Simulation summary

GaN, Al_Ga center, defect charge q = 0, n_def = 1 × 10^20 cm^-3, orientation-averaged; HSE06 (partly with r2SCAN force constants) + T-matrix and Boltzmann transport (remark: the same calculation in r2SCAN missed its lab check); lattice thermal conductivity κ_L at 300 K in the mass-only approximation for defect scattering 180 W m⁻¹ K⁻¹; lattice thermal conductivity at 300 K with defect scattering from force-constant changes only 230 W m⁻¹ K⁻¹
zinc-blende AlP, F_P center, off-centre F configuration, q = +2, n_def = 1 × 10^20 cm^-3, phonon–electron scattering omitted; HSE06 (partly with r2SCAN force constants) + T-matrix and Boltzmann transport (remark: the same calculation in r2SCAN missed its lab check on dopants that give free carriers; the defect's scattering is probably a little low); 300 K lattice thermal conductivity with phonon MFPs boundary-limited to 20 nm 9.40 W m⁻¹ K⁻¹; 300 K lattice thermal conductivity with phonon MFPs boundary-limited to 100 nm 16.7 W m⁻¹ K⁻¹; 300 K lattice thermal conductivity with phonon MFPs boundary-limited to 1000 nm 26.6 W m⁻¹ K⁻¹
MgO, Au_Mg center, charge -1, defect conc. 1E20 cm-3, w/o free-carrier scattering; r2SCAN + T-matrix and Boltzmann transport (remark: this method missed its lab check on dopants that give free carriers; the defect's scattering is probably a little low; may not be converged in the phonon mesh); 300 K lattice thermal conductivity with phonon MFPs boundary-limited to 20 nm 16.4 W m⁻¹ K⁻¹; 300 K lattice thermal conductivity with phonon MFPs boundary-limited to 100 nm 25.0 W m⁻¹ K⁻¹; 300 K lattice thermal conductivity with phonon MFPs boundary-limited to 1000 nm 31.5 W m⁻¹ K⁻¹
AlAs, Sb_Al center, uncharged defects, concentration 1×10^20 cm^-3; PBEsol (partly with r2SCAN force constants) + T-matrix and Boltzmann transport (remark: the same calculation in r2SCAN missed its lab check; from a small supercell, whose images affect the defect strongly); lattice thermal conductivity κ_L at 300 K in the mass-only approximation for defect scattering 34.5 W m⁻¹ K⁻¹; lattice thermal conductivity at 300 K with defect scattering from force-constant changes only 23.3 W m⁻¹ K⁻¹
GaAs, P_i center, charge +1, defect conc. 1E20 cm-3, w/o free-carrier scattering; PBEsol (partly with r2SCAN force constants) + T-matrix and Boltzmann transport (remark: the same calculation in r2SCAN missed its lab check on dopants that give free carriers; the defect's scattering is probably a little low; from a small supercell, whose images affect the defect strongly); lattice thermal conductivity at 300 K with defect scattering from force-constant changes only (defect mass neglected) 14.0 W m⁻¹ K⁻¹
3C-SiC, Co_Si center, charge +1, defect conc. 1E20 cm-3, w/o free-carrier scattering; PBEsol (partly with r2SCAN force constants) + T-matrix and Boltzmann transport (remark: the same calculation in r2SCAN missed its lab check on dopants that give free carriers; the defect's scattering is probably a little low; may not be converged in the phonon mesh; from a small supercell, whose images affect the defect strongly); 300 K lattice thermal conductivity with phonon MFPs boundary-limited to 20 nm 29.4 W m⁻¹ K⁻¹; 300 K lattice thermal conductivity with phonon MFPs boundary-limited to 100 nm 65.1 W m⁻¹ K⁻¹; 300 K lattice thermal conductivity with phonon MFPs boundary-limited to 1000 nm 122 W m⁻¹ K⁻¹
β-Si3N4 [P63/m], Fe on Si's site, charge -2, 4 unpaired electrons, no free-carrier scattering, averaged over directions; PBEsol (partly with r2SCAN force constants) + T-matrix and Boltzmann transport (remark: the same calculation in r2SCAN missed its lab check on dopants that give free carriers; the defect's scattering is probably a little low; leaves out scattering by the defect's spin or reorientation; may not be converged in the phonon mesh; this method makes the pure crystal's conductivity far too high; sensitive to a small gap between the defect's levels); k_L (300 K, defect conc. 1e17 cm⁻³) 162 W m⁻¹ K⁻¹; lattice thermal conductivity κ_L (300 K, 1e18 defects/cm³) 157 W m⁻¹ K⁻¹; 300 K lattice thermal conductivity at a defect density of 1E19 cm-3 123 W m⁻¹ K⁻¹; κ_L at 300 K with 1 × 10²⁰ defects/cm³ 58.5 W m⁻¹ K⁻¹
bixbyite In2O3 [Ia-3], Al_In center, S6 site of the In sublattice, net charge +2, ignoring scattering by free electrons and holes; r2SCAN + T-matrix and Boltzmann transport (remark: this method missed its lab check on dopants that give free carriers; the defect's scattering is probably a little low); k_L (300 K, defect conc. 1e17 cm⁻³) 13.4 W m⁻¹ K⁻¹; lattice thermal conductivity κ_L (300 K, 1e18 defects/cm³) 13.4 W m⁻¹ K⁻¹; 300 K lattice thermal conductivity at a defect density of 1E19 cm-3 12.8 W m⁻¹ K⁻¹; κ_L at 300 K with 1 × 10²⁰ defects/cm³ 9.74 W m⁻¹ K⁻¹